With r²SCAN+U+rVV10, we obtain for Fe₉O₁₀ (P-1, triclinic) a ΔE_f of -1.50 eV/atom.

Calculations on ZrMn₂ (P6₃/mmc, hexagonal) with r²SCAN yield an average volume per atom of 16.6 A^3/atom.